Computed values

Calculations on gaseous ZnH(NEt2) (name: (diethylamido)hydridozinc) with ωB97X-D3(BJ) yield a zero-point energy of 3.955 eV.
Calculations on gaseous Ga(MeCp)Me⁺ (singlet, cation of: methyl(methylcyclopentadienyl)gallium) with ωB97X-D3(BJ) yield a zero-point energy of 4.073 eV.
Calculations on gaseous SiH(NH2)⁻ (doublet, anion of: amidohydridosilicon) with ωB97X-D3(BJ) (remark: more diffuse functions might bind the anion more; the ion is at best metastable) yield a zero-point energy of 0.852 eV, a lowest normal-mode frequency (harmonic) of 327 cm^-1 and a max. harmonic vib. freq. of 3644 cm^-1.
Calculations on gaseous GeF4(SMe2) (name: (dimethyl sulfide)tetrafluorogermanium) with ωB97X-D3(BJ) yield a zero-point energy of 2.406 eV.
Calculations on gaseous MoH2Cl3 (name: trichlorodihydridomolybdenum) with ωB97X-D3(BJ) yield a zero-point energy of 0.482 eV, a lowest normal-mode frequency (harmonic) of 58 cm^-1 and a max. harmonic vib. freq. of 2143 cm^-1.
With ωB97X-D3(BJ), we obtain for gaseous BMeCl2⁺ (doublet, cation of: dichloro(methyl)borane) a zero-point energy of 1.114 eV, a lowest normal-mode frequency (harmonic) of 118 cm^-1 and a max. harmonic vib. freq. of 3264 cm^-1.
With ωB97X-D3(BJ), we obtain for gaseous RuCl⁻ (quintet, anion of: ruthenium monochloride) a zero-point energy of 0.016 eV and a harmonic vibrational wavenumber of 256 cm^-1.
With ωB97X-D3(BJ), we obtain for gaseous CoHCl⁺ (triplet, rearranged, cation of: chlorohydridocobalt) a zero-point energy of 0.227 eV.
Calculations on gaseous PdCl2(PMe3)⁻ (doublet, anion of: dichloro(trimethylphosphine)palladium) with ωB97X-D3(BJ) yield a zero-point energy of 3.168 eV.
Calculations on gaseous Sb4⁺ (doublet, cation of: tetraantimony) with ωB97X-D3(BJ) yield a zero-point energy of 0.069 eV.
With ωB97X-D3(BJ), we obtain for gaseous YCl3(AsH3)⁻ (doublet, anion of: (arsine)trichloroyttrium) a zero-point energy of 0.723 eV, a lowest normal-mode frequency (harmonic) of 25 cm^-1 and a max. harmonic vib. freq. of 2298 cm^-1.
Calculations on gaseous SnH2(NCMe) (name: (acetonitrile)dihydridotin) with ωB97X-D3(BJ) yield a zero-point energy of 1.601 eV.